Calculated properties

Task: estimate the r²SCAN on r²SCAN+rVV10 geometries result for a C atom (in C4H12N2Si; bonded to 3 H and N; one of 4 alike) of reacted SiH2(NMe2)2 (split into C4H12N2Si (on Rh) and 2 × H (on Rh)) on adsorbate-free Rh (111) facet (coverage 1.01 per nm²) (remark: other products may be lower; the hole is probably overscreened in this small cell; a charge-transfer final state, so the main line may lie higher).
Answer: Q_Bader of C (final state, incl. core-hole charge) -0.74 e and core-hole-induced increase in the adsorbate's Bader electron count (overestimates CT) 0.66

Task: estimate the PBE0-D3(BJ)//ωB97X-D3(BJ) result for the gas-phase ion-pair formation e⁻ + Rh(acac)(C2H4)2 → Rh(C2H4)2⁺ + acac⁻ + e⁻ (acac: acetylacetonato) (remark: not checked against measurements; a ground state's spin is unsure).
Answer: thermochemical threshold at 0 K 7.82 eV

Q: What does r²SCAN with HSE06 band edges give for a cobalt dopant on a magnesium site (Co_Mg) in magnesium monoxide (MgO) in Fm-3m (remark: such peaks were too low in GaN; this method missed its lab check on levels)?
A: The PL band maximum ħω_max for radiative capture of a VBM hole in charge state -1 is 3.70 eV.

Q: What does detailed balance with unit sticking on optB88-vdW//rev-vdW-DF2 give for Ti(N(CH3)2)2Cl2 adsorbed on Si-terminated C54-TiSi2(111) (remark: the same calculation in rev-vdW-DF2 missed its lab check on binding energies)?
A: The log10(k_des/s⁻¹) at 200 °C is 2.9, the log10(k_des/s⁻¹) at 300 °C is 6.1 and the log10(k_des/s⁻¹) at 400 °C is 8.3.

Q: What does ωB97M-V//r²SCAN+rVV10 give for the reaction SiCl2(g) + CH3* → CH2(SiHCl2)* (insertion in a surface bond) at a surface Si atom on otherwise hydrogen-covered 4H-SiC(0001) (a neighbouring Si bears H, 0.98 nm² cell) (remark: not checked against measurements)?
A: The surface reaction barrier from the adsorbed reactant, E_act is 2.33 eV, the saddle-point energy relative to the separated reactants is 1.97 eV, the reverse activation energy is 3.46 eV and the max(E_j − E_i) over all states i and later states j of the reaction path is 2.33 eV.

Q: What does scalar-relativistic MP2 give for an isolated neutral I–Pt atom pair (lowest electronic state found, relative to the separate atoms) (remark: not checked against measurements; lacks spin-orbit coupling, which matters here)?
A: The interatomic potential at 1.2 Å is 137.7 eV, the interatomic potential at 1.3 Å is 87.43 eV, the interatomic potential at 1.4 Å is 54.66 eV, the interatomic potential at 1.5 Å is 33.53 eV, the interatomic potential at 1.6 Å is 19.83 eV and the interatomic potential at 1.8 Å is 5.226 eV.

Task: estimate the r²SCAN result for interstitial B at the Σ7 (321)[-111] symmetric tilt grain boundary in bcc W (one B atom per 0.38 nm² of boundary, pulled along its normal at 0 K with the lateral lattice held, 60-site bicrystal 5.5 Å across at its narrowest with boundaries 13 Å apart, strain counted from the clean bicrystal's length).
Answer: distance between the B-W neighbours that the load stretches most (at 0% strain) 2.58 Å and maximum void radius (center to nearest nucleus) at 0% strain 2.2 Å

Q: What does optB88-vdW//rev-vdW-DF2 give for H2 adsorbed on Ru(0001) precovered with 11.8 O per nm² (1.02 nm² cell) (remark: a rough estimate, and no saddle)?
A: The adlayer penetration energy, referenced to the gas-phase molecule is 0.29 eV.

Task: estimate the PBEsol ΔSCF on r²SCAN+rVV10 geometries result for an I atom (bonded to Si, and to Ru of the surface; one of 2 alike) of intact adsorbed SiH2I2 on clean RuAl(110) surface (coverage 1.00 per nm²) (remark: its lab check passed, but had no case like this; at best metastable, as a reacted form is lower).
Answer: Fermi-referenced I 3d5/2 XPS binding energy calibrated to a single measured peak 620.65 eV

Task: estimate the r²SCAN result for an O atom (bonded to 2 In and 1 Ga; 3.33 Å from the defect) at interstitial H (charge -1; as a hydroxyl; nearest metals Zn at 2.3 Å, In at 2.6 Å, Ga at 2.7 Å, In at 2.8 Å and Ga at 2.8 Å) in non-crystalline In–Ga–Zn oxide with [In]:[Ga]:[Zn] = 1:1:4 (remark: such values missed their lab check; a learned potential made the glass; it may ionize in a larger cell; metals trap two of the electrons, and in HSE06 such forms are almost never as stable as charge +1).
Answer: ¹⁷O quadrupole coupling constant (C_Q) 3.08 MHz and electric-field-gradient (EFG) asymmetry η 0.56

Task: estimate the r²SCAN+rVV10 result for 1/4 ML O on Cu(111) (remark: the added element's arrangement is assumed).
Answer: work function Φ 5.80 eV

Q: What does r²SCAN+rVV10+SOC give for substitutional Re on the Hf site in freestanding 1T-HfS2 monolayer (remark: such values missed their lab check)?
A: The (0/-) CTL above the VBM is 1.43 eV, the (0/-) CTL below the CBM is 0.13 eV, the Fermi-level position of the 0/-1 charge-state transition, with the vacuum level as zero is -5.21 eV, the (-/2-) CTL above the VBM is 1.90 eV, the (-/2-) CTL below the CBM is -0.34 eV and the Fermi-level position of the -1/-2 charge-state transition, with the vacuum level as zero is -4.74 eV.

Task: estimate the LAK on r²SCAN geometries result for a Zn atom (bonded to 4 O; 2.36 Å from the defect) at interstitial H (charge +1; as a hydroxyl; nearest metals Zn at 2.4 Å, Zn at 2.5 Å, Zn at 2.6 Å, Ga at 2.6 Å and In at 2.6 Å) in a-InGaZnO4 obtained at a quenching rate of 270 K ps⁻¹ (remark: such values missed their lab check; a learned potential made the glass).
Answer: electric quadrupole interaction constant C_Q(⁶⁷Zn) -27.7 MHz

Task: estimate the a collision-limit estimate on ωB97M-V//PBE0-D3(BJ) with Lindemann falloff result for the gas-phase reaction CH3CH(OH)CH2NCH2 → CH3CHOH + CH2NCH2 (remark: not checked against measurements).
Answer: decadic logarithm of the maximum rate coefficient in s⁻¹ at 300 °C in 100 Pa of N2 -8.5

Q: What does ωB97M-V//ωB97X-D3(BJ) give for the gas-phase dissociation OsCp⁻ → Os⁻ + Cp (remark: not checked against measurements; a ground state's spin is unsure)?
A: The ΔE of dissociation at 0 K is 3.03 eV.

Task: estimate the r²SCAN+rVV10//rev-vdW-DF2 result for the reaction MoOCl2* → MoOCl* + Cl* on Si-terminated Mo3Si(110) (remark: this method puts whole depositions too far uphill).
Answer: energy change of the surface reaction, each species adsorbed on its own -0.09 eV

Q: What does ωB97M-V/SMD//B3LYP-D4 give for the aqueous cleavage of the Si-O bond of Si(OSiH3)2(OH)-OSiH3 (a cluster model of SiO2) by water (helped by H2PO4⁻) (3 further explicit waters, etchant at 1 mol/L, associative path) (remark: this method missed its lab check)?
A: The electronic energy ΔE of the prereaction complex referenced to the free reactants is -43.2 kJ mol⁻¹, the electronic energy change from the separated reactants to the first transition state (forming the Si-O bond) is -11.9 kJ mol⁻¹, the ΔE_el (separated reactants → INT1 adduct) is -19.9 kJ mol⁻¹, the electronic energy of TS2 (H transfer) relative to the separated reactants is -10.8 kJ mol⁻¹, the electronic energy of the second intermediate (adduct) relative to the isolated reactants is -20.3 kJ mol⁻¹ and the TS3 electronic energy (H transfer, vs. free reactants) is -11.2 kJ mol⁻¹.

Q: What does ωB97X-D3(BJ) give for the gas-phase oxidative addition Ru(CH3)Cp(CO) + HCl → RuH(CH3)CpCl(CO)?
A: The Hirshfeld stockholder charge of the first reactant's ruthenium atom is 0.32 e, the R_Cl–H (reacting bond in reactant 2) is 1.28 Å, the Mayer bond order of the reacting Cl-H bond in the second reactant is 0.99 and the charge on the chlorine centre in the second reactant by Hirshfeld partitioning is -0.13 e.

Q: What does r²SCAN give for Y3WB7 in Cmcm (r2SCAN structure, axes a < c < b)?
A: The ballistic conductance per unit area across the (111) plane is 0.126 ×10¹⁵ S/m².

Q: What does PBEsol on HSE06 geometries give for a vacancy of O next to a vacancy of Ti in tetragonal SrTiO3 in I4/mcm (charge -1, spin 1/2, on the O site with 4 Sr and 2 Ti at a mean 2.49 Å, about C1 symmetry, nucleus: O with 1 Ti at 2.00 Å and 4 Sr at 2.49 to 3.06 Å, with the most spin) (remark: this charge is never the stable one; some of the distortion may be the host's own)?
A: The isotropic hyperfine parameter a for ¹⁷O is -20.1 MHz, the A_dip(¹⁷O) (A∥ = A_iso + 2A_dip) is -89.0 MHz, the ¹⁷O quadrupolar coupling constant C_Q is -9.96 MHz and the N↑ − N↓ in the atom's Voronoi cell is 0.607 electrons.

Task: estimate the LAK on r²SCAN geometries result for an H atom (of a hydroxyl; nearest O at 1.012 and 1.56 Å; its O has Ga at 1.89 Å (which has 4 O), Zn at 2.17 Å (5 O), In at 2.19 Å (5 O)) at interstitial H (charge +1; as a hydroxyl; nearest metals Ga at 2.5 Å, In at 2.6 Å, In at 2.6 Å, Zn at 2.8 Å and In at 2.9 Å) in non-crystalline In–Ga–Zn oxide with [In]:[Ga]:[Zn] = 2:1:1 (remark: such values missed their lab check, which had only other elements; a learned potential made the glass).
Answer: C_Q(²H) 0.157 MHz and electric-field-gradient (EFG) asymmetry η 0.05

Q: What does rev-vdW-DF2//r²SCAN+rVV10 give for HBr/anatase-TiO2(101) (coverage 5.2 nm⁻², clean starting surface) (1.16 nm² cell)?
A: The change in vacuum level on surface modification, aligned to the potential in the slab interior is 0.66 eV.

Task: estimate the PBEsol + Boltzmann transport with a constant mean free path result for ThCr2Si2-type BaRh2As2 (r2SCAN structure) (remark: the same calculation in r2SCAN missed its lab check; the mean Hall coefficient's sign depends on the scattering that is assumed).
Answer: ordinary Hall coefficient R_0 at 295 K in a weak field parallel to a (negative for electron-like carriers) -0.654 ×10⁻¹⁰ m³/C, ordinary weak-field Hall coefficient at 295 K with the field along the c axis (negative for electron-like carriers) -0.776 ×10⁻¹⁰ m³/C and ordinary ⟨R_H⟩ (295 K, B → 0, orientation average) -0.695 ×10⁻¹⁰ m³/C

Q: What does RPBE ΔSCF on r²SCAN+rVV10 geometries give for a C atom (bonded to 2 H, O and C; one of 4 alike) of intact adsorbed Si(OEt)4 on bare Ir(111) (coverage 0.98 per nm²) (remark: not checked against measurements)?
A: The core-level C 1s binding-energy shift (relative to C bonded to 2 H, O and C in gaseous Si(OEt)4, after adding the adsorbate-free surface's work function) is -0.47 eV.